First-principles data

Task: estimate the r2SCAN result for La<sub>2</sub>MnIn<sub>8</sub> [P4/mmm].
Answer: magnetic moment per atom 0.00 Bohr magnetons per atom

Task: estimate the r2SCAN+U result for MgNi<sub>2</sub>F<sub>6</sub> [P-31m].
Answer: magnetic moment per atom 0.00 Bohr magnetons per atom

Task: estimate the r2SCAN result for MnCoSb [Fm-3m].
Answer: magnetic moment per atom 1.22 Bohr magnetons per atom
In experiments on it, the saturation moment per atom is 1.27 μB (Fm-3m superstructure of C1b, stoichiometric bulk sample).

Task: estimate the r2SCAN+rVV10 result for CuCrSnTe4 [Imma].
Answer: magnetic moment per atom 0.00 Bohr magnetons per atom

Q: What does r2SCAN+U give for Li<sub>2</sub>MgFeF<sub>6</sub> [P1]?
A: The magnetic moment per atom is 0.40 Bohr magnetons per atom.

Q: What does r2SCAN+U+rVV10 give for C<sub>12</sub>H<sub>24</sub>Ba<sub>2</sub>Cl<sub>2</sub>N<sub>4</sub>NiO<sub>18</sub> [P-1]?
A: The magnetic moment per atom is 0.03 Bohr magnetons per atom.

Q: What does r2SCAN give for UNbB<sub>4</sub> [P6/mmm]?
A: The magnetic moment per atom is 0.00 Bohr magnetons per atom.

Task: estimate the r2SCAN result for TiCrAs [Pnma].
Answer: magnetic moment per atom 0.00 Bohr magnetons per atom

Task: estimate the r2SCAN result for Cu<sub>2</sub>InF<sub>8</sub> [C2/m].
Answer: magnetic moment per atom 0.00 Bohr magnetons per atom

Task: estimate the r2SCAN+U+rVV10 result for RbTiBr<sub>3</sub> [P-1].
Answer: magnetic moment per atom 0.00 Bohr magnetons per atom

Task: estimate the r2SCAN result for Ca<sub>5</sub>Ga<sub>2</sub>N<sub>4</sub> [Cmce].
Answer: magnetic moment per atom 0.06 Bohr magnetons per atom

Q: What does r2SCAN give for Zr10CoBi6 [P-31m]?
A: The magnetic moment per atom is 0.00 Bohr magnetons per atom.

Q: What does r2SCAN give for La<sub>2</sub>Mg [I4/mmm]?
A: The magnetic moment per atom is 0.26 Bohr magnetons per atom.

Task: estimate the r2SCAN result for Y<sub>6</sub>CoS<sub>5</sub> [C2/m].
Answer: magnetic moment per atom 0.08 Bohr magnetons per atom

Task: estimate the r2SCAN+U result for quadruple perovskite CeCu₃Fe₄O₁₂.
Answer: magnetic moment per atom 0.00 Bohr magnetons per atom

Q: What does r2SCAN give for CaLaYAg [P4mm]?
A: The magnetic moment per atom is 0.01 Bohr magnetons per atom.

Task: estimate the r2SCAN+U result for Ba<sub>4</sub>MgU<sub>3</sub>O<sub>12</sub> [C2/m].
Answer: magnetic moment per atom 0.20 Bohr magnetons per atom

Q: What does r2SCAN give for Pb3Cu3(PO4)4 [C2/c]?
A: The magnetic moment per atom is 0.04 Bohr magnetons per atom.

Task: estimate the r2SCAN result for VFeRuPt [Pmmm].
Answer: magnetic moment per atom 0.62 Bohr magnetons per atom

Task: estimate the r2SCAN result for Y<sub>6</sub>Au<sub>2</sub>S [P2<sub>1</sub>/c].
Answer: magnetic moment per atom 0.14 Bohr magnetons per atom

Q: What does r2SCAN+U give for Ba<sub>3</sub>Cu<sub>2</sub>O<sub>4</sub>Cl<sub>2</sub> [Pmma]?
A: The magnetic moment per atom is 0.00 Bohr magnetons per atom.

Task: estimate the r2SCAN result for KNaAmTaO<sub>5</sub> [P4/nmm].
Answer: magnetic moment per atom 0.00 Bohr magnetons per atom

Task: estimate the r2SCAN+U+rVV10 result for (NH4)2FeF5·H2O [Pbcn].
Answer: magnetic moment per atom 0.00 Bohr magnetons per atom

Q: What does r2SCAN give for AuGaCr4S8 [F-43m]?
A: The magnetic moment per atom is 0.00 Bohr magnetons per atom.